Computed values

## WF$_6$ on GaN(0001) with 0.75 F per top Ga atom, coverage 0.95 × 10¹⁴ cm⁻², molecular state
HSE06-D3//r2SCAN+rVV10 results
remark: not checked against measurements; the slab has an unscreened polarization field; a bond of the surface opens
adsorption energy (negative if bound): -1.19 eV

## Zr-O bond breaking by H2O, with assistance from NH$_3$, in the water-solvated Zr(OH)$_3$-OZr(OH)$_3$ cluster model of ZrO$_2$, 1 M etchant, +3 explicit H2O, hydrolytic cleavage
r2SCAN-D4/SMD//B3LYP-D4 results
remark: this method missed its lab check; in ωB97M-V/SMD it lies below a neighboring minimum, so is no barrier from that side; includes the metal's uptake of water; the metal may hold too few waters; forms with a further bridge, which can be much lower, were left out
Gibbs energy of the transition state relative to the separated reactants (Zr-O breaks, 25 °C): -52.7 kJ/mol

## copper on Al sites in the RuAl(110) / Ta-terminated WC-type TaN(0001) coincidence interface, one impurity atom per 1.51 nm², near-coincidence match of 6:10 surface cells, in-plane rotation 24.7°, misfit accommodated by straining TaN 1.6% and -0.5%
PBEsol results
remark: the same calculation in r2SCAN missed its lab check; an idealized interface, with no sites tried inside the TaN; the conductor would break within itself first
Rice-Wang change in the work of separation per solute atom (negative if embrittling) (solute on the RuAl fracture surface): 0.29 eV

## extra O atom at an interstitial site near the amorphous ZrO$_2$/amorphous Al$_2$O$_3$ interface, in amorphous Al$_2$O$_3$, 2.6 Å away from interface 2, relaxed coordination 2 × Al + 1 × O in charge state +2 and 3 × Al in charge state -2
HISS results
remark: one site in one model; the defect moves or rebonds away from this site; not converged with the cell's size; its depth differs with its charge; the same calculation in HSE06 missed its lab check
effective correlation energy U (charge -1): -0.49 eV

## reaction HI* → H* + I* on Ru(0001) precovered with 1.3 hfac per nm², 1.59 nm² cell, hfac: hexafluoroacetylacetonate
RPBE//rev-vdW-DF2 results
remark: the clean surface's value is doubtful; the saddle is mainly another motion than the bond's breaking; the clean surface's cell may differ in width
energy of the transition state less that on the clean surface, both relative to the gas: 0.02 eV

## O vacancy near the amorphous La$_2$O$_3$/amorphous HfO$_2$ interface, 1.2 Å from interface 1 in a-La$_2$O$_3$, coordinated by 1 Hf and 3 La
HSE06 results
remark: one site in one model; the glass itself may hold the carrier; this method missed its lab check
transition level above valence band of amorphous La2O3 (0/-1): 4.33 eV
transition level below conduction band of amorphous La2O3 (0/-1): 0.40 eV
transition level above valence band of amorphous HfO2 (0/-1): 5.01 eV
transition level below conduction band of amorphous HfO2 (0/-1): 0.54 eV
transition level above valence band of amorphous La2O3 (-1/-2): 4.55 eV
transition level below conduction band of amorphous La2O3 (-1/-2): 0.17 eV

## InGaZnO$_4$ in a low-density amorphous state at 5.24 g/cm³, O atom (neighbours Ga at 1.84 Å (which has 4 O), Ga at 1.88 Å (3 O), In at 2.07 Å (5 O); 2.97 Å from the defect) at an O vacancy (charge 0; the missing O was bonded to 1 In, 1 Ga and 1 Zn; nearest metals Ga at 1.5 Å, Zn at 1.7 Å, In at 2.3 Å, Zn at 3.0 Å and Zn at 3.2 Å), 1 eV broadening applied, energy calibrant: measured ZnO peak
r2SCAN with a full core hole results
remark: not checked against measurements; a learned potential made the glass; the structure isn't a minimum in HSE06
peak cross-section of the O K-edge absorption (1st of 3 peaks): 0.97 Mb
peak cross-section of the O K-edge absorption (2nd of 3 peaks): 1.05 Mb
peak cross-section of the O K-edge absorption (3rd of 3 peaks): 0.44 Mb

## bare InP(110), recoil ejection of In from the surface, kick 25° from the outward normal at a random open azimuth to the In atom, which has 3 In-P bonds to the surface and lies 0.64 Å below the highest atom, 1.47 nm² cell at 0 K, one trajectory after a recoil of 6.631 eV
r2SCAN molecular dynamics results
greatest force pulling the In back: 2.35 eV/Å
rise of the In at the greatest force: 1.05 Å
angle of its flight from the normal (as the In comes clear): 41 degrees
kinetic energy of its lateral motion (as the In comes clear): 0.40 eV
kinetic energy of the slab (as the In comes clear): 0.66 eV
largest displacement in the slab (as the In comes clear): 1.45 Å